Computed values

At the r²SCAN level, Sn migration by the interstitial mechanism in BN (F-43m) (path: the lowest for long-range travel, charge +2) (remark: a rival form or path lies close; not checked against measurements) shows a migration volume (positive if pressure raises the barrier) of 1.6 Å3, a strain derivative of the migration barrier for biaxial strain in the (001) plane (tensile positive), minimum over orientations of -148 meV/%, a maximum ∂Em/∂ε_biax over orientations, (001) plane, tensile strain positive of -4 meV/%, a lower limit over orientations of the slope of hopping barrier versus tensile strain, uniaxial loading along [110] of -406 meV/% and a largest (most positive) strain coefficient of the migration energy among orientations, under uniaxial tension along [110] of 377 meV/%.
At the PBEsol level, diffusion of interstitial Br in rhombohedral perovskite lanthanum aluminum oxide (path: the lowest for long-range travel, charge +1) (remark: rough, as the host's stress is far from linear; a rival form or path lies close; an unconfirmed saddle; depends on the cell's size; not checked against measurements) shows a migration volume (positive if pressure raises the barrier) of -0.5 Å3, a biaxial strain sensitivity of the activation energy for migration, (001) plane, tension positive of 194 meV/%, a lower limit over orientations of the slope of hopping barrier versus tensile strain, uniaxial loading along [100] of -74 meV/% and a largest (most positive) strain coefficient of the migration energy among orientations, under uniaxial tension along [100] of 92 meV/%.
According to PBEsol, diffusion of interstitial Au in alpha-beryllium monoxide (path: the lowest for long-range travel within one plane, charge +1) (remark: a rival form or path lies close; not checked against measurements) has a migration volume (positive if pressure raises the barrier) of 2.1 Å3, a biaxial strain sensitivity of the activation energy for migration, (001) plane, tension positive of 70 meV/%, a lower limit over orientations of the slope of hopping barrier versus tensile strain, uniaxial loading along [100] of -12 meV/% and a largest (most positive) strain coefficient of the migration energy among orientations, under uniaxial tension along [100] of 76 meV/%.
According to r²SCAN, diffusion of interstitial C in zircon-type ZrSiO4 (path: the lowest for long-range travel along one line, charge -2) (remark: a rival form or path lies close; not checked against measurements) has a migration volume (positive if pressure raises the barrier) of -8.7 Å3, a biaxial strain sensitivity of the activation energy for migration, (001) plane, tension positive of 268 meV/%, a lower limit over orientations of the slope of hopping barrier versus tensile strain, uniaxial loading along [100] of 65 meV/% and a largest (most positive) strain coefficient of the migration energy among orientations, under uniaxial tension along [100] of 191 meV/%.
At the PBEsol level, diffusion of interstitial C in sinoite (disilicon dinitride oxide) (path: the lowest for long-range travel along one line, charge -2) (remark: a rival form or path lies close; not checked against measurements) shows a migration volume (positive if pressure raises the barrier) of -4.1 Å3, a biaxial strain sensitivity of the activation energy for migration, (001) plane, tension positive of 107 meV/% and a strain sensitivity of the diffusion (migration) barrier, ∂Em/∂ε, uniaxial stress along [100], tension positive of 50 meV/%.
According to r²SCAN, migration of the Sn_Ag–V_Ag pair in metallic silver (path: the lowest for long-range travel) (remark: a rival form or path lies close; the same calculation in PBEsol missed its lab check) has a migration volume (positive if pressure raises the barrier) of 3.2 Å3, a strain derivative of the migration barrier for biaxial strain in the (111) plane (tensile positive), minimum over orientations of -26 meV/%, a maximum ∂Em/∂ε_biax over orientations, (111) plane, tensile strain positive of -19 meV/%, a lower limit over orientations of the slope of hopping barrier versus tensile strain, uniaxial loading along [100] of -54 meV/% and a largest (most positive) strain coefficient of the migration energy among orientations, under uniaxial tension along [100] of 23 meV/%.
According to PBEsol, diffusion of interstitial Ag in argutite (germanium oxide) (path: the lowest for long-range travel along one line, charge +1) (remark: a rival form or path lies close; not checked against measurements) has a migration volume (positive if pressure raises the barrier) of 1.9 Å3, a biaxial strain sensitivity of the activation energy for migration, (001) plane, tension positive of -50 meV/%, a lower limit over orientations of the slope of hopping barrier versus tensile strain, uniaxial loading along [100] of -50 meV/% and a largest (most positive) strain coefficient of the migration energy among orientations, under uniaxial tension along [100] of 25 meV/%.
At the HSE06 level, diffusion of interstitial K in indium monophosphide (path: the lowest for long-range travel, charge +1) (remark: the same calculation in r2SCAN missed its lab check) shows a migration volume (positive if pressure raises the barrier) of 6.5 Å3, a biaxial strain sensitivity of the activation energy for migration, (001) plane, tension positive of -26 meV/%, a lower limit over orientations of the slope of hopping barrier versus tensile strain, uniaxial loading along [110] of -60 meV/% and a largest (most positive) strain coefficient of the migration energy among orientations, under uniaxial tension along [110] of 34 meV/%.